Computed values

crystal; symmetry; system; expt.; method; remark; result
rhombohedral perovskite LaGaO3; -; phosphorus at the oxygen position (P_O), 16.7% P; undoped LaGaO3 (orthorhombic perovskite, Pnma): band gap = 4.4 eV; DD-RSH-CAM; doubtful; "theoretical widest DOS gap near the Fermi level EF 1.020 eV; theoretical gap between the highest occupied and lowest unoccupied levels 1.020 eV"
K2AlH5; P4/mmm; -; -; r²SCAN; -; "theoretical widest DOS gap near the Fermi level EF 2.739 eV; theoretical gap between the highest occupied and lowest unoccupied levels 2.739 eV"
TiS2I2; -; hafnium at the titanium position (Hf_Ti) in a sheet, 1 in 8; -; HISS; -; "theoretical widest DOS gap near the Fermi level EF 2.185 eV; theoretical gap between the highest occupied and lowest unoccupied levels 2.185 eV"
Ga2GeO5; Pnnm; phosphorus at the oxygen position (P_O) (site 2 of 4), 1 in 20; -; GGA-PBEsol; -; "theoretical widest DOS gap near the Fermi level EF 0.645 eV; theoretical gap between the highest occupied and lowest unoccupied levels 0.645 eV"
NiRe2O8; P-3m1; -; -; rVV10; -; "theoretical widest DOS gap near the Fermi level EF 1.700 eV; theoretical gap between the highest occupied and lowest unoccupied levels 1.700 eV"
α-As2Te3; C2/m; Pb substituting for Te (site 3 of 3), 1 in 18; undoped As2Te3 (C2/m): band gap = 1.0 eV (298 K); BEEF-vdW; -; "theoretical widest DOS gap near the Fermi level EF 0.357 eV; theoretical gap between the highest occupied and lowest unoccupied levels 0.357 eV"
ZnC4H2O4; C2/c; phosphorus at the carbon position (P_C) (next to 1 H), 12.5% P; -; BLYP+U; doubtful; theoretical widest DOS gap near the Fermi level EF 1.307 eV
anti-bixbyite Mg3N2; -; beryllium at the magnesium position (Be_Mg), 1 in 24; undoped Mg3N2 (anti-bixbyite, Ia-3): band gap = 2.8 eV; M08-SO; -; "theoretical widest DOS gap near the Fermi level EF 5.178 eV; theoretical gap between the highest occupied and lowest unoccupied levels 5.178 eV"
Ba3Sc4O9; R-3m; titanium at the scandium position (Ti_Sc) (site 2 of 2), 1 in 12; -; HSEsol; -; "theoretical widest DOS gap near the Fermi level EF 2.998 eV; theoretical gap between the highest occupied and lowest unoccupied levels 1.821 eV; net μ_spin per cell 1 μB; maximum spin magnetic moment on a single atom 0.697 μB"
LaCoPoO6; P312; neutral helium interstitial (He_i), 27-atom cell; -; HSE; -; "theoretical widest DOS gap near the Fermi level EF 2.772 eV; theoretical gap between the highest occupied and lowest unoccupied levels 2.772 eV"
Sc2S3; R-3c; indium at the scandium position (In_Sc), 1 in 16; undoped Sc2S3 (Fddd): band gap = 2.8 eV; DD-r2SCANH; -; "theoretical widest DOS gap near the Fermi level EF 2.608 eV; theoretical gap between the highest occupied and lowest unoccupied levels 2.608 eV"
geikielite (MgTiO3); R-3; -; band gap = 3.7 eV (298 K); HSE; -; "theoretical widest DOS gap near the Fermi level EF 5.301 eV; theoretical gap between the highest occupied and lowest unoccupied levels 5.301 eV"